Calculated properties

1. a free-standing (211) film of 5 cation layers cut from antipolar orthorhombic (Pbca) Hf0.5Zr0.5O2, indexed on a 10.0 × 5.2 × 5.1 Å cell, Hf and Zr in alternate planes, at +1.5% biaxial strain, bare: PBEsol on r2SCAN+rVV10 geometries (remark: not checked against measurements) energy of the corresponding bulk at the same strain with respect to unstrained monoclinic (P21/c) bulk 61.3 meV per cation
2. Σ3 (55-1)/(117)[1-10] asymmetric tilt grain boundary in fcc Cu, 0 K tensile test along the GB normal without lateral cell relaxation, 450 eV cutoff, 53-site bicrystal with a minimum width of 2.5 Å and a boundary every 13 Å: DFT-r2SCAN (remark: not checked against measurements; a rearranged structure's, as its atoms slid first; usually a few % past an instability) ideal tensile strength (ITS, max. normal stress) 14.8 GPa
3. amorphous Ga-Zn oxide (Ga:Zn = 5:1), O atom (bonded to 3 Ga; 2.68 Å from the defect) at an O vacancy with one H 3.9 Å away (charge +1; as H on metal; the missing O was bonded to 3 Ga; the metals nearest to the vacant site are Ga at 1.8 Å, Ga at 2.1 Å, Ga at 2.4 Å, Ga at 2.9 Å and Ga at 3.2 Å): HSE06 on r2SCAN geometries (remark: such values missed their lab check; a learned potential made the glass) ¹⁷O quadrupole coupling constant (C_Q) 5.63 MHz
4. an adatom of N on free-standing monolayer 1T-ZrS2: r2SCAN+rVV10 + SOC (remark: the same atoms are lower as another defect; such values missed their lab check) transition level ε(+/0) measured from the VBM 0.40 eV, transition level ε(+/0) measured down from the CBM 1.09 eV, CTL (+1/0) w.r.t. vacuum -6.35 eV, transition level ε(0/−) measured from the VBM 1.17 eV, transition level ε(0/−) measured down from the CBM 0.33 eV, CTL (0/-1) w.r.t. vacuum -5.59 eV
5. the aqueous equilibrium [Sc(NH2OH)(H2O)6]³⁺ ⇌ [Sc(NH2O)(H2O)5]²⁺ + H2O + H⁺, ligand, in any protonation state: hydroxylamine: r2SCAN-D4/SMD//B3LYP-D4 with 12 explicit outer waters (remark: the same calculation in ωB97M-V/SMD missed its lab check; the method's mean absolute error on like measurements is 2.6 log units; a structure keeps a stray imaginary mode) −log Ka at 25 °C 1.2
6. amorphous multicomponent oxide with In, Ga and Zn cations in a mole ratio of 3:1:1, O atom (bonded to 1 In, 1 Ga and 1 Zn; to 2 In, 1 Ga and 1 Zn without the defect; 2.64 Å from the defect) at an O vacancy holding two H (charge 0; as two H on metals; the missing O was bonded to 2 In and 1 Ga; nearest metals In at 1.8 Å, Ga at 2.0 Å, In at 2.9 Å, Zn at 3.1 Å and In at 3.3 Å): HSE06 on r2SCAN geometries (remark: such values missed their lab check; a learned potential made the glass; includes a lasting rearrangement of the glass) ¹⁷O quadrupole coupling constant (C_Q) 5.56 MHz
7. Ru (ruthenium) [P6₃/mmc], ordered As-for-Ru substitution (1 per 16 Ru sites), P-6m2 Ru₁₅As cell, zero net charge, [0001] tensile loading, transverse and shear stresses relaxed: DFT-PBEsol true stress at 12.5% elongation 35.5 GPa, true stress at 15% elongation 34.2 GPa
8. reaction CO* → C* + O* on Si-terminated Mo3Si(110) precovered with 3.0 CO per nm², in-plane cell area 1.35 nm²: harmonic transition-state theory on optB88-vdW//rev-vdW-DF2 (remark: the same calculation in rev-vdW-DF2 missed its lab check on clean surfaces' barriers) lg(k_fwd/s⁻¹) at 200 °C -7.5, lg(k_fwd/s⁻¹) at 300 °C -4.1, lg(k_fwd/s⁻¹) at 400 °C -1.7, log10 of the reverse rate constant in s⁻¹ at 300 °C, per site at unit coverages 1.2